First-principles data

DD-PBE0 on HSE06 geometries gives Ca on Ga's site next to Li on Ga's site in β-Ga2O3 in C2/m (charge 0, spin 1/2, on the Ga site with 4 O at a mean 1.84 Å and the Ga site with 6 O at a mean 2.00 Å, about C1 symmetry, nucleus: Li with 4 O at 1.77 to 2.29 Å, part of the defect, 2.47 Å from the atom with the most spin) a ⁷Li Fermi contact coupling A_iso of -1.37 MHz, a ⁷Li dipolar hyperfine coupling T (A∥ = a_iso + 2T) of 2.24 MHz, a nuclear quadrupole coupling constant of lithium-7 of 0.39 MHz and an integrated spin magnetization in the atom's Voronoi volume of -0.001 electrons.